{"formula": "ZnInAsTe", "sg": "R3m", "xc": "PET-OMat-S (machine-learned potential)", "G_Hill [GPa]": 23.21, "modulus of elasticity (Hill average) [GPa]": 59.24, "c11 [GPa]": 81.36, "c12 [GPa]": 29.64, "c13 [GPa]": 22.25, "c33 [GPa]": 86.49}
{"formula": "SrMnIrP2 (100)", "sg": "I-4m2", "case": "3.9 Å thick film", "xc": "DFT (r2SCAN)", "density of states within about 0.2 eV of the Fermi energy [states/eV per atom]": 0.405, "spin polarization near the Fermi level [%]": -10.62, "maximum site-projected spin moment [Bohr magnetons]": 3.726}
{"formula": "CoCuAl", "sg": "P2_1/m", "xc": "DFT (r2SCAN)", "lattice parameter along the a axis [angstrom]": 3.930, "b-axis lattice constant [angstrom]": 3.070, "lattice constant c [angstrom]": 6.332, "crystal density [g/cc]": 6.764, "⟨dNN⟩ [angstrom]": 2.460, "lattice angle β of the conventional cell [°]": 106.1}
{"formula": "C14N2H6SeS", "sg": "P1", "xc": "r²SCAN+D3(BJ)", "theoretical E_gap [eV]": 1.60}
{"formula": "FePt4Ni7", "sg": "P-1", "xc": "DFT (PBEsol)", "magnetization M [μB per atom]": 0.73}
{"formula": "Ta3MoAs4P4", "sg": "Cm", "case": "neutral Ta vacancy (V_{Ta}) (next to 5 As, 3 P and 3 Ta), simulation box of 36 atoms", "xc": "DFT (r2SCAN)", "average outward breathing displacement of the defect's nearest neighbours [angstrom]": -0.003, "max. displacement of host atoms [angstrom]": 0.086}
{"formula": "CaPtAs (110)", "sg": "Pmc2_1", "case": "3.9 Å thick film", "xc": "hybrid DFT (HSE06)", "theoretical E_gap [eV]": 0.86, "experiment": "bulk CaPtAs (I41md): band gap = 0 eV (a metal, no gap)"}
{"formula": "Ca2CuO3", "sg": "Immm", "case": "(100) surface, 6.5 Å film", "xc": "DFT (r2SCAN)", "density of states within about 0.2 eV of the Fermi energy [states/eV per atom]": 0.248}
{"formula": "Fe3Ni3Pt8In2", "sg": "Fmm2", "xc": "DFT (PBEsol)", "density of states within about 0.4 eV of the Fermi energy [states/eV per atom]": 0.766, "spin polarization near the Fermi level [%]": -33.84, "maximum site-projected spin moment [Bohr magnetons]": 3.087, "Fe3Pt4In–Ni3Pt4In mixing energy (Pmmm endmembers as reference) [meV atom⁻¹]": -44.46}
{"formula": "Ca3Sn5GeP6", "sg": "Cm", "xc": "rev-vdW-DF2", "R(589 nm) [%]": 46.86, "n at 589 nm": 4.835, "optical constant k at λ = 589 nm": 1.532, "n at 193 nm": 0.607, "optical constant k at λ = 193 nm": 2.006}
{"formula": "GaAlSbAs", "sg": "P1", "xc": "TASK", "median energy of optical transitions [eV]": 4.784}
{"formula": "BaAgSb", "sg": "P-6m2", "case": "Bi replacing Sb (Bi_{Sb}) (site 2 of 2), 1 out of 12", "xc": "DFT (r2SCAN)", "ΔE_sub [eV]": 0.43}